{"formula": "C2MoSi", "sg": "P63mc, no. 186", "case": "P substituting for C (PC) (3-fold site), dopant: P, 6.25%", "xc": "PBE", "average DOS within approximately ±0.4 eV of the Fermi level [states/eV per atom]": 0.456}
{"formula": "PtCu4", "sg": "Immm", "case": "neutral Pt-on-Cu antisite (next to 8 Cu and 4 Pt), 35-atom cell", "xc": "LDA", "average DOS within approximately ±0.4 eV of the Fermi level [states/eV per atom]": 0.388}
{"formula": "Al-Cu compound Al2Cu", "sg": "Immm, no. 71", "case": "Ga substituting for Al (GaAl), substituted fraction x = 1/18", "xc": "LDA", "average DOS within approximately ±0.4 eV of the Fermi level [states/eV per atom]": 0.337}
{"formula": "lanthanum ruthenium boride LaRu3B2", "sg": "P6/mmm, no. 191", "xc": "PBEsol", "average DOS within approximately ±0.4 eV of the Fermi level [states/eV per atom]": 0.732}
{"formula": "hafnium niobium titanium oxide HfNbTi2O8", "sg": "Pmmm, no. 47", "xc": "PBEsol", "average DOS within approximately ±0.4 eV of the Fermi level [states/eV per atom]": 0.389}
{"formula": "ordered Hf0.2Ti0.8N", "sg": "C2/m, no. 12", "case": "neutral missing N atom (VN) (next to 1 Hf and 5 Ti), supercell of 30 atoms", "xc": "PBEsol", "average DOS within approximately ±0.4 eV of the Fermi level [states/eV per atom]": 0.409}
{"formula": "BGa3P3Sb", "sg": "Pmm2, no. 25", "case": "N substituting for P (NP) (site 3 of 3), substituted fraction x = 1/12", "xc": "r2SCAN", "average DOS within approximately ±0.4 eV of the Fermi level [states/eV per atom]": 0.178}
{"formula": "SbTe2", "sg": "P-3m1, no. 164", "case": "Pb substituting for Sb (PbSb), substituted fraction x = 1/9", "xc": "LDA", "average DOS within approximately ±0.4 eV of the Fermi level [states/eV per atom]": 0.583}
{"formula": "CNTi2", "sg": "R-3m, no. 166", "case": "neutral O interstitial (O_i), supercell of 28 atoms", "xc": "PBE", "average DOS within approximately ±0.4 eV of the Fermi level [states/eV per atom]": 0.311}
{"formula": "ordered Ta0.2Nb0.8N", "sg": "P-6m2, no. 187", "case": "Ti substituting for Ta (TiTa), substituted fraction x = 1/4", "xc": "PBEsol", "average DOS within approximately ±0.4 eV of the Fermi level [states/eV per atom]": 0.214}
{"formula": "CuPtSTe", "sg": "I-4m2, no. 119", "xc": "r2SCAN", "average DOS within approximately ±0.4 eV of the Fermi level [states/eV per atom]": 0.503}
{"formula": "nickel silicide NiSi2", "sg": "R-3m, no. 166", "case": "Sb substituting for Si (SbSi), 25% Sb doping, -2% biaxial strain in the (111) plane", "xc": "LDA", "average DOS within approximately ±0.4 eV of the Fermi level [states/eV per atom]": 0.343}
{"formula": "AlC4SiTa6", "sg": "P-6m2, no. 187", "case": "neutral missing Ta atom (VTa) (site 3 of 3), supercell of 48 atoms", "xc": "r2SCAN+rVV10", "average DOS within approximately ±0.4 eV of the Fermi level [states/eV per atom]": 0.297}
{"formula": "rocksalt PSn", "sg": "Fm-3m, no. 225", "xc": "AM05", "remark": "doubtful", "average DOS within approximately ±0.4 eV of the Fermi level [states/eV per atom]": 0.332}
{"formula": "titanium nickel silicide TiNiSi2", "sg": "Pmmm, no. 47", "case": "Ta substituting for Ti (TaTi), 25% Ta-doped, +1.5% (010) epitaxial strain ({110} in tetragonal indexing)", "xc": "PBE", "average DOS within approximately ±0.4 eV of the Fermi level [states/eV per atom]": 0.502}
{"formula": "barium palladium mercury oxide Ba2Pd7Hg3O14", "sg": "C2/m, no. 12", "xc": "WC", "average DOS within approximately ±0.4 eV of the Fermi level [states/eV per atom]": 0.188}
{"formula": "A15 SnZr3", "sg": "Pm-3n, no. 223", "xc": "PBEsol", "average DOS within approximately ±0.4 eV of the Fermi level [states/eV per atom]": 1.259}
{"formula": "barium palladium arsenide BaPd2As2", "sg": "P2/m, no. 10", "xc": "PBE", "average DOS within approximately ±0.4 eV of the Fermi level [states/eV per atom]": 0.451}
{"formula": "In-Sn compound InSn3", "sg": "I4/mmm, no. 139", "xc": "PBE", "average DOS within approximately ±0.4 eV of the Fermi level [states/eV per atom]": 0.489, "maximum phonon frequency at Γ (simulation cell) [1/cm]": 103.4, "free-carrier plasma energy averaged over all directions [eV]": 9.337, "unscreened plasma energy in the basal plane [eV]": 9.161, "unscreened plasma frequency along c [eV]": 9.681, "direction-averaged ρλ [10⁻¹⁶ Ω m²]": 7.834}
{"formula": "titanium tantalum carbide TiTa3C4", "sg": "Pmmm, no. 47", "case": "Hf substituting for Ta (HfTa) (site 2 of 2), substituted fraction x = 1/12", "xc": "r2SCAN", "average DOS within approximately ±0.4 eV of the Fermi level [states/eV per atom]": 0.281}
{"formula": "AlAsGaN", "sg": "Pmc21, no. 26", "case": "O substituting for N (ON), dopant: O, 25%", "xc": "revTPSS", "average DOS within approximately ±0.4 eV of the Fermi level [states/eV per atom]": 0.133}
{"formula": "barium iron niobium oxide Ba2FeNbO6", "sg": "P4/mmm, no. 123", "xc": "r2SCAN", "remark": "not the ground state", "average DOS within approximately ±0.4 eV of the Fermi level [states/eV per atom]": 0.112, "degree of spin polarisation around E_F [%]": -37.92, "highest spin magnetic moment among all atomic sites [μB]": 3.780}
{"formula": "A15 AuTi3", "case": "neutral Ti-on-Au antisite (TiAu), supercell of 32 atoms", "xc": "r2SCAN", "average DOS within approximately ±0.4 eV of the Fermi level [states/eV per atom]": 1.164}
{"formula": "MgGeNSb", "sg": "P3m1", "case": "neutral N interstitial, 36-atom cell", "xc": "PBEsol", "average DOS within approximately ±0.4 eV of the Fermi level [states/eV per atom]": 0.109}
{"formula": "ordered ZrTa0.5Nb0.5N2", "sg": "Pmm2, no. 25", "xc": "vdW-DF-C09", "average DOS within approximately ±0.4 eV of the Fermi level [states/eV per atom]": 0.346}
{"formula": "CGe6Si", "sg": "P3m1, no. 156", "xc": "r2SCAN", "average DOS within approximately ±0.4 eV of the Fermi level [states/eV per atom]": 0.084}
{"formula": "TaCo2", "sg": "Fd-3m", "case": "Au substituting for Co, 1 in 16", "xc": "PBEsol", "average DOS within approximately ±0.4 eV of the Fermi level [states/eV per atom]": 1.362, "degree of spin polarisation around E_F [%]": -7.46, "highest spin magnetic moment among all atomic sites [μB]": 0.236}
{"formula": "ordered Cs0.5Rb0.5SbO3", "sg": "Fm-3m, no. 225", "xc": "r2SCAN", "remark": "doubtful", "average DOS within approximately ±0.4 eV of the Fermi level [states/eV per atom]": 0.123}
{"formula": "face-centered cubic Ag", "xc": "SCC-DFTB (tight binding)", "average DOS within approximately ±0.4 eV of the Fermi level [states/eV per atom]": 0.341}
{"formula": "mercury barium copper oxide HgBa2CuO4", "sg": "P4/mmm, no. 123", "case": "Sb substituting for Hg (SbHg), substituted fraction x = 1/4", "xc": "r2SCAN", "remark": "doubtful", "average DOS within approximately ±0.4 eV of the Fermi level [states/eV per atom]": 0.162}
{"formula": "NiPdSe2Te2", "sg": "P2/m, no. 10", "xc": "PBEsol", "average DOS within approximately ±0.4 eV of the Fermi level [states/eV per atom]": 0.496}
{"formula": "palladium nickel silicide PdNiSi2", "sg": "Pmm2, no. 25", "xc": "r2SCAN", "average DOS within approximately ±0.4 eV of the Fermi level [states/eV per atom]": 0.275}